Relaxed structures from a DFT study of a Si vacancy near the interface of SiO2 on 4H-SiC(11-20)

They can include metastable forms and reference structures, such as a clean host or a free molecule. Learned potentials proposed many of the starting structures, and made any amorphous part.

A periodic cell (C80H4O57Si105, charge -1, net moment 1 μB), relaxed in r2SCAN:
246
Lattice="10.6618 0 0 0 10.0772 0 0.455 0.5969 26.1351" pbc="T T T"
C 8.099 2.113 0.509
Si 2.802 0.159 0.632
C 2.82 2.079 0.579
C 6.41 9.52 0.6
Si 8.113 0.211 0.705
Si 4.569 5.188 0.719
C 4.548 7.077 0.666
C 10.047 7.223 0.731
Si 6.339 7.624 0.659
Si 1.015 2.631 0.759
Si 6.325 2.723 0.758
C 0.929 4.529 0.77
C 6.335 4.595 0.802
Si 9.918 5.351 0.775
C 1.087 9.515 0.765
Si 1.17 7.669 0.896
Si 9.016 2.725 2.129
Si 5.444 0.145 2.156
Si 0.12 0.167 2.226
C 5.458 2.033 2.243
Si 3.693 2.664 2.184
C 3.682 4.547 2.234
C 7.266 7.103 2.21
Si 9.042 7.766 2.227
C 3.673 9.612 2.197
C 9.008 9.653 2.217
C 0.115 2.051 2.25
C 9.024 4.616 2.254
Si 1.908 5.155 2.285
Si 7.245 5.218 2.299
Si 3.716 7.707 2.257
C 1.98 7.025 2.37
C 2.789 2.049 3.734
C 8.13 2.078 3.705
C 6.354 9.606 3.712
Si 2.797 0.157 3.752
Si 8.124 0.185 3.753
Si 1.008 2.67 3.791
Si 6.347 2.671 3.774
C 1.014 4.551 3.809
C 6.346 4.561 3.8
Si 4.574 5.188 3.782
Si 9.907 5.202 3.798
C 4.609 7.088 3.772
C 9.912 7.104 3.77
Si 1.032 7.708 3.824
Si 6.377 7.722 3.759
C 1.024 9.599 3.759
Si 0.13 0.153 5.309
Si 5.461 0.152 5.281
C 0.125 2.043 5.316
C 5.459 2.044 5.297
Si 3.681 2.667 5.296
Si 9.013 2.677 5.285
C 3.684 4.557 5.311
C 9.016 4.564 5.316
Si 1.91 5.186 5.338
Si 7.239 5.191 5.33
C 1.92 7.082 5.341
C 7.252 7.088 5.292
Si 3.697 7.708 5.311
Si 9.022 7.718 5.308
C 3.685 9.598 5.29
C 9.011 9.609 5.286
C 2.792 2.042 6.834
C 8.123 2.045 6.818
Si 6.344 2.664 6.845
C 4.583 7.079 6.835
C 9.914 7.084 6.834
Si 6.358 7.706 6.831
C 1.018 9.595 6.843
C 6.348 9.594 6.817
Si 2.796 10.225 6.845
Si 8.125 10.229 6.834
Si 1.014 2.664 6.866
C 1.021 4.553 6.864
C 6.351 4.554 6.853
Si 4.577 5.182 6.857
Si 9.908 5.187 6.855
Si 1.027 7.706 6.868
C 7.251 7.073 8.349
C 5.455 2.037 8.366
C 10.787 2.041 8.399
Si 3.679 2.656 8.394
Si 9.008 2.662 8.378
C 3.687 4.546 8.387
C 9.02 4.551 8.374
Si 1.915 5.179 8.407
Si 7.243 5.177 8.396
C 1.92 7.076 8.39
Si 3.692 7.701 8.377
Si 9.025 7.702 8.374
C 3.681 9.589 8.38
C 9.012 9.59 8.363
Si 5.458 10.223 8.374
Si 10.789 10.224 8.393
C 2.781 2.031 9.927
C 8.116 2.034 9.897
Si 6.331 2.648 9.931
C 1.034 4.547 9.939
C 6.353 4.54 9.925
Si 4.583 5.166 9.934
Si 9.917 5.173 9.914
C 4.586 7.068 9.894
C 9.931 7.067 9.892
Si 1.035 7.7 9.93
Si 6.365 7.696 9.881
C 1.013 9.589 9.927
C 6.341 9.581 9.902
Si 2.788 10.218 9.939
Si 8.117 10.219 9.907
Si 1.012 2.658 9.963
C 5.432 2.018 11.428
C 9.028 4.536 11.421
C 7.288 7.058 11.371
Si 3.703 7.692 11.429
Si 9.052 7.702 11.419
C 9.013 9.577 11.424
C 10.78 2.048 11.51
Si 3.67 2.63 11.494
Si 8.997 2.639 11.46
C 3.704 4.523 11.473
Si 1.922 5.168 11.495
Si 7.256 5.154 11.474
C 1.93 7.07 11.465
C 3.665 9.578 11.483
Si 5.436 10.229 11.458
Si 10.782 10.233 11.475
Si 6.402 7.713 12.844
C 8.064 1.957 12.914
C 4.688 6.996 12.885
C 2.755 2.05 13.049
C 6.44 4.473 13.029
C 1.027 4.585 13.044
Si 4.656 5.112 12.988
Si 9.88 5.191 12.959
C 9.938 7.084 12.97
Si 1.053 7.731 13.004
C 0.989 9.605 13.02
C 6.313 9.555 12.968
Si 8.073 10.184 12.95
Si 6.314 2.589 13.065
Si 0.983 2.68 13.118
Si 2.771 10.234 13.056
O 7.343 7.207 14.113
C 7.281 4.332 14.349
C 8.861 4.595 14.389
Si 3.855 7.619 14.352
Si 8.926 7.653 14.433
C 8.942 9.492 14.45
C 5.401 1.921 14.471
Si 8.694 2.746 14.456
C 2.066 7.177 14.532
C 3.746 9.434 14.526
Si 10.642 10.202 14.514
C 10.581 2.014 14.582
Si 3.752 2.62 14.59
C 3.71 4.581 14.595
Si 1.895 5.308 14.572
Si 5.45 10.23 14.561
H 8.436 9.886 15.339
O 6.541 4.841 15.512
O 0.764 5.1 15.736
O 4.885 6.948 15.702
H 2.966 2.214 15.782
Si 4.975 5.146 15.819
Si 9.791 5.282 15.833
O 9.434 6.894 15.816
O 0.572 9.447 15.852
O 3.123 9.35 15.883
O 6.078 9.383 15.891
O 8.368 2.272 16.029
O 10.927 2.422 15.977
Si 1.776 8.377 15.958
Si 6.394 7.831 16.237
Si 9.624 2.794 16.918
O 9.472 4.418 17.183
O 4.579 4.866 17.36
O 1.644 7.593 17.365
O 6.566 7.489 17.824
O 9.708 2.1 18.356
Si 4.613 4.372 18.891
Si 1.737 7.849 18.95
O 8.568 8.934 19.008
O 4.078 2.86 19.075
Si 7.082 8.282 19.14
O 3.328 8.108 19.216
O 0.616 8.963 19.349
O 6.135 4.427 19.407
O 5.867 9.332 19.378
O 3.585 10.498 19.658
O 3.694 5.291 19.841
Si 9.323 2.158 19.908
O 1.41 6.549 19.865
Si 4.357 9.136 19.928
Si 9.826 9.256 20.012
Si 3.33 1.904 20.131
O 7.772 2.522 20.141
O 1.749 2.201 20.16
O 7.168 7.3 20.396
O 9.691 0.708 20.491
Si 6.921 3.781 20.661
O 10.155 3.249 20.759
Si 2.467 5.737 20.789
Si 0.993 3.059 21.298
O 7.798 4.959 21.318
O 9.709 8.425 21.391
O 1.695 4.498 21.455
O 4.527 8.687 21.473
O 3.783 1.997 21.68
Si 7.198 6.395 21.718
O 5.92 3.341 21.829
O 3.056 6.602 22.026
O 5.674 6.375 22.273
Si 4.413 7.385 22.422
Si 5.034 2.287 22.641
O 1.048 2.321 22.755
Si 9.006 8.376 22.838
O 8.174 6.99 22.858
O 5.881 0.957 22.953
O 7.969 9.578 23.126
Si 7.165 0.671 23.902
O 8.066 2.024 23.917
O 4.405 7.905 23.94
O 4.525 2.908 24.029
O 10.04 3.754 24.03
O 10.179 8.332 23.953
Si 0.866 3.131 24.147
O 2.223 4.03 24.34
O 7.595 4.558 24.424
Si 8.643 3.296 24.738
Si 3.636 3.67 25.123
Si 3.957 8.356 25.405
Si 10.316 8.994 25.411
O 6.464 10.469 25.363
O 4.315 5.098 25.529
Si 7.769 5.795 25.494
O 7.444 7.418 25.465
O 0.979 9.965 25.536
O 3.869 9.994 25.492
O 9.153 10.118 25.52
O 0.765 2.448 25.618
H 6.013 2.884 25.726
O 9.381 5.65 25.666
O 2.468 7.744 25.71
H 1.913 5.524 26.038

A periodic cell (C80H4O57Si105, charge -2, net moment 2 μB), relaxed in r2SCAN:
246
Lattice="10.6618 0 0 0 10.0772 0 0.455 0.5969 26.1351" pbc="T T T"
C 8.103 2.112 0.515
Si 2.802 0.152 0.628
C 2.823 2.077 0.579
C 6.408 9.524 0.599
Si 8.114 0.207 0.715
Si 4.571 5.186 0.723
C 4.544 7.07 0.658
C 10.048 7.223 0.748
Si 6.33 7.631 0.67
Si 1.02 2.631 0.762
Si 6.326 2.72 0.769
C 0.93 4.529 0.772
C 6.336 4.592 0.813
Si 9.919 5.353 0.788
C 1.085 9.514 0.751
Si 1.175 7.668 0.898
Si 9.021 2.727 2.136
Si 5.442 0.128 2.156
Si 0.129 0.17 2.223
Si 3.693 2.664 2.187
C 3.681 4.548 2.238
C 7.265 7.106 2.218
Si 9.038 7.771 2.244
C 3.669 9.612 2.193
C 9.009 9.659 2.229
C 5.459 2.029 2.252
C 0.119 2.052 2.251
C 9.026 4.617 2.264
Si 1.908 5.161 2.29
Si 7.247 5.225 2.308
Si 3.728 7.717 2.258
C 1.98 7.031 2.378
Si 2.793 0.164 3.742
C 2.791 2.056 3.74
C 8.132 2.086 3.714
C 6.35 9.62 3.727
Si 8.116 0.193 3.773
Si 1.01 2.675 3.792
Si 6.347 2.678 3.78
C 1.012 4.557 3.816
C 6.346 4.571 3.807
Si 4.573 5.2 3.785
Si 9.906 5.212 3.808
C 4.602 7.096 3.785
C 9.904 7.11 3.786
Si 1.025 7.72 3.837
Si 6.367 7.74 3.758
C 1.019 9.606 3.762
Si 0.125 0.149 5.314
Si 5.464 0.168 5.287
C 0.123 2.049 5.321
C 5.458 2.059 5.31
Si 3.68 2.679 5.296
Si 9.011 2.688 5.293
C 3.685 4.568 5.317
C 9.014 4.577 5.329
Si 1.91 5.201 5.341
Si 7.237 5.21 5.334
C 7.242 7.106 5.313
Si 3.69 7.723 5.318
Si 9.02 7.734 5.324
C 3.679 9.612 5.296
C 9.005 9.621 5.305
C 1.915 7.093 5.354
Si 2.785 0.162 6.849
Si 8.111 0.168 6.841
C 2.787 2.058 6.838
C 8.117 2.062 6.836
C 6.335 9.612 6.837
Si 1.009 2.679 6.866
Si 6.341 2.684 6.851
C 1.02 4.569 6.871
C 6.35 4.574 6.86
Si 4.575 5.205 6.856
Si 9.907 5.206 6.864
C 4.574 7.099 6.852
C 9.903 7.101 6.865
Si 1.017 7.727 6.874
Si 6.348 7.729 6.857
C 1.009 9.612 6.859
C 5.448 2.058 8.384
C 10.776 2.057 8.406
Si 3.67 2.681 8.387
Si 9.002 2.68 8.388
C 3.689 4.571 8.391
C 9.02 4.571 8.389
Si 1.913 5.201 8.409
Si 7.248 5.21 8.389
C 1.91 7.097 8.409
C 7.243 7.102 8.392
Si 3.689 7.726 8.393
Si 9.017 7.725 8.407
C 3.663 9.612 8.39
C 8.993 9.612 8.391
Si 5.441 10.234 8.386
Si 10.773 10.24 8.399
C 8.104 2.049 9.924
C 2.767 2.057 9.921
Si 6.33 2.689 9.927
C 1.026 4.565 9.944
C 6.372 4.581 9.918
Si 4.593 5.205 9.926
Si 9.917 5.201 9.923
C 4.585 7.099 9.923
C 9.913 7.098 9.944
Si 6.357 7.728 9.934
C 0.978 9.606 9.942
C 6.312 9.614 9.935
Si 2.751 10.238 9.925
Si 8.093 10.229 9.936
Si 0.996 2.677 9.959
Si 1.027 7.715 9.954
C 5.403 2.064 11.436
C 9.05 4.545 11.446
C 3.706 4.574 11.448
C 10.762 2.051 11.518
Si 3.645 2.689 11.461
Si 8.987 2.671 11.465
Si 1.95 5.184 11.477
Si 7.284 5.22 11.469
C 1.939 7.079 11.482
C 7.275 7.115 11.476
Si 3.711 7.724 11.466
Si 9.047 7.709 11.514
C 3.606 9.608 11.469
C 8.956 9.609 11.49
Si 10.735 10.227 11.491
Si 5.364 10.265 11.453
C 6.277 4.495 12.812
Si 10.066 5.122 12.916
C 2.751 2.039 12.994
C 8.046 2.076 12.997
Si 6.288 2.668 12.991
Si 4.612 5.22 12.993
C 9.975 6.983 13.004
C 4.699 7.097 12.965
Si 1.045 7.691 13.027
Si 6.445 7.851 13.004
C 0.91 9.561 13.032
C 6.182 9.716 12.993
Si 2.703 10.238 13.03
Si 7.952 10.263 12.982
Si 0.998 2.638 13.104
C 1.159 4.545 13.052
Si 3.836 7.751 14.441
Si 3.615 2.7 14.513
Si 8.889 2.814 14.463
C 9.217 4.666 14.49
C 2.055 7.197 14.544
C 7.638 7.886 14.546
C 8.546 9.35 14.487
C 3.643 9.598 14.519
Si 10.404 9.974 14.485
C 10.562 1.881 14.563
C 5.411 2.168 14.604
C 3.799 4.595 14.566
Si 2.073 5.315 14.598
Si 8.946 6.632 14.573
Si 5.409 10.275 14.718
H 8.202 9.895 15.373
O 5.865 3.124 15.644
H 2.922 2.268 15.744
O 6.392 5.801 15.69
Si 5.232 4.676 15.841
O 4.66 7.416 15.804
O 0.32 9.287 15.847
O 2.84 9.58 15.767
O 1.188 4.876 15.9
Si 1.674 8.398 15.937
O 6.074 9.451 15.946
O 0.289 2.152 15.979
O 8.409 2.34 15.984
Si 10.24 5.076 16.009
O 9.823 6.661 16.001
Si 6.336 7.646 15.975
Si 9.689 2.592 16.956
O 9.798 4.191 17.296
O 4.571 4.722 17.342
O 1.655 7.639 17.359
O 6.98 7.529 17.495
O 9.607 1.845 18.36
Si 4.644 4.324 18.883
Si 1.772 7.83 18.944
Si 7.218 8.172 18.939
O 8.662 8.931 19.027
O 4.032 2.862 19.166
O 3.352 8.077 19.214
O 5.925 9.114 19.226
O 6.185 4.311 19.366
O 0.69 8.957 19.403
O 3.775 10.476 19.593
O 3.808 5.338 19.817
O 1.45 6.494 19.812
Si 9.334 2.064 19.936
Si 4.45 9.062 19.862
Si 9.89 9.224 20.054
Si 3.362 1.808 20.165
O 1.763 2.013 20.192
O 7.797 2.435 20.222
O 7.263 7.126 20.176
O 9.749 0.662 20.593
O 10.22 3.217 20.641
Si 6.924 3.711 20.669
Si 2.534 5.708 20.733
Si 1.034 2.994 21.25
O 1.806 4.407 21.339
O 7.797 4.888 21.329
O 9.776 8.37 21.414
O 4.59 8.682 21.432
Si 7.219 6.369 21.594
O 3.773 1.871 21.727
O 5.861 3.308 21.796
O 3.071 6.595 21.984
O 5.694 6.384 22.154
Si 4.435 7.38 22.379
Si 5.031 2.24 22.653
O 1.028 2.336 22.741
O 8.138 6.997 22.767
Si 9.014 8.349 22.832
O 5.926 0.944 22.949
O 8.014 9.583 23.11
Si 7.21 0.669 23.902
O 8.099 2.031 23.911
O 4.406 7.878 23.911
O 4.531 2.884 24.033
O 10.049 3.775 24.036
O 10.148 8.273 23.984
Si 0.871 3.141 24.14
O 2.238 4.026 24.322
O 7.6 4.56 24.432
Si 8.654 3.304 24.748
Si 3.644 3.66 25.124
Si 3.96 8.341 25.387
Si 10.305 8.977 25.423
O 6.487 10.478 25.35
O 4.326 5.088 25.526
Si 7.766 5.794 25.509
O 7.441 7.414 25.467
O 0.972 9.947 25.518
O 3.87 9.98 25.479
O 9.15 10.111 25.524
O 0.774 2.454 25.609
H 6.017 2.886 25.733
O 9.378 5.65 25.68
O 2.469 7.736 25.707
H 1.914 5.527 26.04

A periodic cell (C80H4O57Si105, charge -2, net moment 2 μB), relaxed in r2SCAN:
246
Lattice="10.6618 0 0 0 10.0772 0 0.455 0.5969 26.1351" pbc="T T T"
C 8.095 2.105 0.516
Si 2.795 0.146 0.635
C 2.817 2.072 0.58
C 6.395 9.519 0.597
Si 8.102 0.2 0.716
Si 4.564 5.18 0.729
C 4.535 7.062 0.663
C 10.037 7.216 0.745
Si 6.32 7.626 0.675
Si 1.012 2.623 0.763
Si 6.318 2.711 0.771
C 0.921 4.521 0.778
C 6.329 4.583 0.816
Si 9.911 5.345 0.793
C 1.078 9.507 0.758
Si 1.166 7.66 0.901
Si 9.012 2.717 2.14
Si 5.432 0.115 2.159
Si 0.119 0.16 2.228
Si 3.686 2.654 2.191
C 3.671 4.538 2.241
C 7.253 7.097 2.221
Si 9.026 7.762 2.246
C 3.659 9.603 2.198
C 8.997 9.65 2.231
C 0.111 2.042 2.252
C 5.451 2.018 2.254
C 9.015 4.608 2.267
Si 1.897 5.151 2.296
Si 7.237 5.215 2.313
Si 3.718 7.709 2.264
C 1.968 7.021 2.381
Si 2.783 0.151 3.747
C 2.782 2.043 3.743
C 8.123 2.074 3.718
C 6.339 9.608 3.733
Si 8.105 0.18 3.778
Si 1 2.662 3.796
Si 6.337 2.665 3.784
C 1 4.545 3.82
C 6.334 4.558 3.81
Si 4.561 5.188 3.79
Si 9.893 5.199 3.812
C 4.589 7.083 3.789
C 9.891 7.099 3.788
Si 1.012 7.708 3.841
Si 6.354 7.729 3.763
C 1.008 9.594 3.767
Si 0.114 0.137 5.32
Si 5.454 0.153 5.296
C 0.113 2.036 5.325
C 5.448 2.045 5.315
Si 3.669 2.664 5.302
Si 9.001 2.674 5.298
C 3.67 4.553 5.319
C 9 4.563 5.333
Si 1.896 5.186 5.346
Si 7.222 5.195 5.338
C 7.226 7.092 5.319
Si 3.675 7.708 5.323
Si 9.002 7.72 5.329
C 3.669 9.597 5.301
C 8.994 9.606 5.31
C 1.898 7.079 5.358
C 2.777 2.04 6.842
C 8.108 2.045 6.841
C 6.325 9.594 6.848
Si 8.102 10.227 6.849
Si 0.998 2.663 6.872
Si 6.33 2.665 6.858
C 1.003 4.553 6.875
C 6.333 4.556 6.861
Si 4.558 5.186 6.859
Si 9.889 5.189 6.871
C 4.556 7.081 6.856
C 9.884 7.085 6.869
Si 0.999 7.71 6.879
Si 6.332 7.71 6.865
C 0.998 9.596 6.865
Si 2.777 10.222 6.855
C 5.439 2.035 8.393
C 10.767 2.041 8.412
Si 3.66 2.661 8.392
Si 8.991 2.664 8.397
C 3.667 4.551 8.39
C 9 4.552 8.393
Si 1.89 5.184 8.415
Si 7.225 5.184 8.396
C 1.886 7.081 8.415
C 7.218 7.079 8.404
Si 3.667 7.706 8.397
Si 8.992 7.705 8.411
C 3.656 9.592 8.397
C 8.985 9.594 8.398
Si 5.434 10.213 8.4
Si 10.766 10.226 8.408
C 2.76 2.034 9.925
C 8.101 2.032 9.935
Si 6.323 2.66 9.939
C 0.999 4.55 9.947
C 6.345 4.553 9.917
Si 4.566 5.178 9.926
Si 9.887 5.176 9.938
C 4.552 7.076 9.93
C 9.88 7.074 9.947
C 6.316 9.583 9.949
Si 2.756 10.22 9.935
Si 8.095 10.214 9.946
Si 0.987 2.665 9.968
Si 0.99 7.703 9.954
Si 6.332 7.699 9.95
C 0.977 9.595 9.952
C 3.658 4.542 11.434
C 5.412 2.01 11.458
C 10.761 2.051 11.532
Si 3.647 2.659 11.461
Si 8.981 2.655 11.489
C 9.017 4.538 11.459
Si 1.897 5.179 11.487
Si 7.252 5.181 11.478
C 1.876 7.075 11.484
C 7.234 7.08 11.501
Si 3.646 7.699 11.456
Si 9.01 7.693 11.507
C 3.627 9.586 11.483
C 8.971 9.582 11.484
Si 5.404 10.206 11.489
Si 10.745 10.229 11.503
C 6.241 4.467 12.809
C 4.576 7.033 12.941
C 2.746 2.047 12.993
C 8.058 1.988 13.01
Si 6.317 2.656 12.987
Si 4.553 5.16 12.965
Si 9.918 5.156 13.011
Si 1.003 7.713 13.039
Si 6.308 7.667 13.036
C 0.955 9.586 13.04
Si 2.727 10.242 13.024
Si 8.036 10.165 13.023
Si 0.995 2.693 13.112
C 1.092 4.599 13.061
C 9.884 7.047 13.052
C 6.251 9.594 13.063
Si 3.8 7.725 14.438
Si 3.599 2.697 14.514
Si 8.937 2.719 14.462
C 9.163 4.487 14.473
C 8.877 9.395 14.502
C 3.689 9.582 14.516
Si 10.598 10.121 14.537
C 10.679 1.925 14.594
C 5.402 2.172 14.575
C 3.742 4.593 14.578
Si 1.978 5.342 14.618
C 2.027 7.231 14.557
Si 8.89 7.487 14.616
Si 5.421 10.316 14.647
C 7.011 7.044 14.741
O 6.534 5.688 15.235
H 8.41 9.826 15.396
O 5.848 3.106 15.639
H 2.937 2.225 15.748
Si 5.285 4.688 15.701
O 2.938 9.575 15.792
O 0.995 5.043 15.878
Si 10.001 5.188 15.898
O 9.658 6.809 15.926
O 4.607 7.398 15.872
O 0.443 9.4 15.921
O 8.458 2.226 15.989
O 0.34 2.316 15.998
Si 1.728 8.427 15.967
O 6.114 9.587 15.961
Si 6.148 7.95 16.111
Si 9.692 2.709 16.937
O 9.63 4.318 17.246
O 4.859 4.876 17.276
O 1.712 7.646 17.373
O 6.848 7.571 17.534
O 9.691 1.974 18.358
Si 4.728 4.402 18.804
O 4.022 2.961 19.017
Si 1.79 7.866 18.954
Si 7.211 8.21 18.98
O 8.661 8.95 18.996
O 3.357 8.169 19.247
O 5.948 9.175 19.281
O 6.218 4.324 19.407
O 0.685 8.977 19.382
O 3.855 0.493 19.563
O 3.852 5.418 19.709
O 1.482 6.528 19.817
Si 9.389 2.128 19.926
Si 4.461 9.141 19.901
Si 9.891 9.26 20.03
Si 3.409 1.917 20.075
O 1.804 2.052 20.15
O 7.848 2.473 20.23
O 7.283 7.145 20.18
O 9.772 0.701 20.549
O 10.271 3.259 20.672
Si 6.982 3.741 20.699
Si 2.599 5.734 20.685
Si 1.098 3.023 21.237
O 1.906 4.417 21.293
O 7.86 4.931 21.326
O 9.762 8.415 21.393
O 4.593 8.744 21.464
O 3.844 2.022 21.629
Si 7.255 6.394 21.607
O 5.967 3.359 21.873
O 3.127 6.607 21.946
O 5.728 6.428 22.152
Si 4.462 7.413 22.382
Si 5.058 2.292 22.643
O 1.086 2.365 22.728
O 8.169 7.021 22.775
Si 9.024 8.385 22.826
O 5.903 0.96 22.941
O 8 9.601 23.098
Si 7.187 0.677 23.898
O 8.082 2.033 23.913
O 4.406 7.878 23.92
O 4.505 2.891 24.022
O 10.044 3.754 24.02
O 10.163 8.307 23.968
Si 0.876 3.147 24.136
O 2.229 4.049 24.335
O 7.597 4.56 24.431
Si 8.649 3.301 24.749
Si 3.634 3.664 25.128
O 6.473 10.469 25.344
Si 3.953 8.336 25.396
Si 10.301 8.979 25.426
O 4.324 5.087 25.529
Si 7.761 5.787 25.515
O 7.435 7.407 25.472
O 0.966 9.947 25.525
O 3.86 9.975 25.484
O 9.14 10.107 25.525
O 0.775 2.451 25.601
H 6.007 2.882 25.733
O 9.375 5.637 25.68
O 2.46 7.73 25.708
H 1.905 5.522 26.048

A periodic cell (C80H4O57Si105, charge -3, net moment 1 μB), relaxed in r2SCAN:
246
Lattice="10.6618 0 0 0 10.0772 0 0.455 0.5969 26.1351" pbc="T T T"
C 8.098 2.109 0.513
Si 2.796 0.148 0.631
C 2.82 2.073 0.575
C 6.393 9.527 0.587
Si 8.103 0.202 0.714
Si 4.565 5.182 0.722
C 4.533 7.061 0.652
C 10.044 7.219 0.747
Si 6.314 7.638 0.676
C 1.079 9.509 0.748
Si 1.017 2.626 0.76
Si 6.319 2.714 0.771
C 0.924 4.523 0.769
C 6.33 4.587 0.812
Si 9.913 5.349 0.789
Si 1.172 7.664 0.898
Si 9.016 2.722 2.137
Si 5.434 0.102 2.151
Si 0.124 0.164 2.222
C 0.115 2.046 2.248
Si 3.691 2.657 2.187
C 3.675 4.542 2.235
C 7.262 7.101 2.211
Si 9.03 7.766 2.242
C 3.655 9.611 2.192
C 9.001 9.655 2.227
C 5.454 2.019 2.25
C 9.02 4.612 2.263
Si 1.903 5.159 2.289
Si 7.241 5.222 2.306
Si 3.74 7.721 2.257
C 1.979 7.027 2.374
Si 2.785 0.159 3.74
C 2.786 2.052 3.739
C 8.127 2.084 3.713
Si 6.355 7.743 3.744
C 6.346 9.624 3.733
Si 8.109 0.19 3.774
Si 1.005 2.671 3.792
Si 6.339 2.672 3.778
C 1.006 4.553 3.813
C 6.34 4.566 3.802
Si 4.566 5.196 3.785
Si 9.899 5.207 3.807
C 4.595 7.088 3.785
C 9.899 7.107 3.783
Si 1.023 7.713 3.833
C 1.01 9.599 3.763
Si 0.118 0.149 5.315
Si 5.458 0.166 5.29
C 0.117 2.047 5.319
C 5.451 2.058 5.308
Si 3.673 2.675 5.299
Si 9.005 2.686 5.294
C 3.677 4.564 5.314
C 9.008 4.574 5.326
Si 1.904 5.196 5.341
Si 7.229 5.208 5.331
C 7.234 7.104 5.303
Si 3.685 7.718 5.316
Si 9.009 7.729 5.323
C 3.673 9.609 5.293
C 8.999 9.617 5.304
C 1.908 7.09 5.35
Si 2.782 0.158 6.848
Si 8.104 0.163 6.846
C 2.78 2.053 6.836
C 8.111 2.058 6.833
C 6.344 4.572 6.85
C 4.569 7.095 6.848
C 6.328 9.609 6.838
Si 1.003 2.675 6.868
Si 6.333 2.683 6.854
C 1.012 4.565 6.867
Si 4.569 5.199 6.856
Si 9.899 5.201 6.866
C 9.898 7.097 6.859
Si 1.013 7.72 6.877
Si 6.345 7.723 6.853
C 1.003 9.607 6.856
C 5.442 2.056 8.382
C 10.769 2.052 8.403
Si 3.665 2.678 8.39
Si 8.993 2.678 8.394
C 3.682 4.567 8.384
C 9.011 4.568 8.385
Si 1.906 5.195 8.412
Si 7.236 5.203 8.394
C 1.905 7.092 8.405
C 7.237 7.098 8.384
Si 3.684 7.719 8.396
Si 9.009 7.719 8.408
C 3.657 9.608 8.386
C 8.987 9.608 8.388
Si 5.437 10.235 8.391
Si 10.764 10.235 8.402
C 8.098 2.046 9.923
C 2.761 2.053 9.916
Si 6.321 2.695 9.938
C 1.014 4.562 9.938
C 6.373 4.582 9.907
Si 4.594 5.194 9.93
Si 9.902 5.194 9.93
C 4.58 7.094 9.915
C 9.907 7.093 9.939
Si 6.355 7.719 9.941
C 0.974 9.602 9.938
C 6.306 9.608 9.93
Si 2.748 10.235 9.93
Si 8.085 10.228 9.938
Si 0.991 2.675 9.961
Si 1.02 7.709 9.954
C 5.402 2.059 11.442
C 9.041 4.541 11.446
C 3.695 4.573 11.44
C 10.759 2.047 11.515
Si 3.651 2.692 11.46
Si 8.981 2.673 11.471
Si 1.953 5.176 11.474
Si 7.239 5.191 11.527
C 1.932 7.074 11.476
C 7.268 7.107 11.466
Si 3.709 7.716 11.465
Si 9.032 7.698 11.515
C 3.602 9.603 11.463
C 8.951 9.604 11.486
Si 10.728 10.225 11.49
Si 5.361 10.271 11.458
C 6.339 4.548 12.918
Si 10.064 5.116 12.915
C 4.695 7.089 12.95
C 2.75 2.038 12.991
C 8.041 2.078 12.994
Si 6.292 2.758 12.989
C 1.16 4.542 13.048
Si 4.68 5.192 12.973
C 9.968 6.977 13.001
Si 1.037 7.684 13.023
Si 6.443 7.832 13
C 0.905 9.556 13.027
C 6.18 9.703 12.988
Si 2.701 10.238 13.025
Si 7.94 10.268 12.981
Si 0.999 2.636 13.101
Si 3.841 7.745 14.421
Si 3.628 2.707 14.507
Si 8.88 2.822 14.457
C 9.248 4.66 14.505
C 2.056 7.195 14.534
C 7.637 7.876 14.548
C 8.543 9.346 14.482
C 3.646 9.593 14.508
Si 10.397 9.97 14.48
C 10.554 1.877 14.559
C 5.419 2.17 14.598
C 3.814 4.599 14.551
Si 2.095 5.31 14.588
Si 8.935 6.606 14.577
Si 5.413 10.28 14.705
H 8.195 9.893 15.365
H 2.922 2.27 15.731
O 5.842 3.103 15.678
Si 5.254 4.677 15.822
O 6.411 5.816 15.797
O 4.661 7.414 15.788
O 0.322 9.286 15.841
O 2.843 9.578 15.758
O 1.22 4.883 15.906
Si 1.678 8.398 15.919
O 6.069 9.453 15.938
O 0.289 2.147 15.977
O 8.408 2.353 15.988
Si 10.271 5.078 16.005
O 9.835 6.659 15.999
Si 6.337 7.635 15.979
Si 9.694 2.602 16.947
O 9.829 4.195 17.3
O 4.549 4.715 17.325
O 1.661 7.651 17.355
O 6.984 7.581 17.508
O 9.604 1.855 18.357
Si 4.639 4.323 18.856
Si 1.78 7.84 18.934
Si 7.22 8.212 18.945
O 8.666 8.966 19.043
O 4.048 2.853 19.162
O 3.363 8.071 19.215
O 5.928 9.154 19.252
O 6.179 4.323 19.354
O 0.703 8.97 19.407
O 3.739 10.471 19.601
O 3.797 5.322 19.81
O 1.451 6.506 19.807
Si 9.333 2.079 19.929
Si 4.445 9.072 19.866
Si 9.904 9.246 20.057
Si 3.357 1.818 20.16
O 1.761 2.041 20.186
O 7.794 2.446 20.224
O 7.263 7.158 20.18
O 9.765 0.685 20.598
O 10.213 3.236 20.638
Si 6.917 3.725 20.656
Si 2.532 5.714 20.723
Si 1.026 3.013 21.246
O 1.792 4.426 21.346
O 7.792 4.904 21.313
O 9.793 8.386 21.416
O 4.58 8.694 21.438
Si 7.219 6.385 21.586
O 3.772 1.88 21.722
O 5.856 3.327 21.789
O 3.073 6.598 21.975
O 5.696 6.397 22.151
Si 4.432 7.387 22.377
Si 5.033 2.252 22.642
O 1.02 2.345 22.735
O 8.144 7.005 22.758
Si 9.019 8.356 22.827
O 5.938 0.959 22.926
O 8.02 9.592 23.097
Si 7.215 0.679 23.888
O 8.11 2.038 23.9
O 4.397 7.877 23.91
O 4.531 2.883 24.028
O 10.049 3.784 24.039
O 10.145 8.272 23.985
Si 0.869 3.144 24.138
O 2.24 4.022 24.318
O 7.597 4.562 24.43
Si 8.653 3.309 24.75
Si 3.644 3.654 25.123
O 6.489 10.492 25.331
Si 3.953 8.336 25.388
Si 10.298 8.973 25.426
O 4.324 5.083 25.522
Si 7.757 5.795 25.51
O 7.428 7.412 25.465
O 0.963 9.943 25.514
O 3.864 9.976 25.479
O 9.143 10.107 25.523
O 0.772 2.451 25.604
H 6.013 2.887 25.73
O 9.37 5.65 25.681
O 2.459 7.732 25.702
H 1.908 5.523 26.039
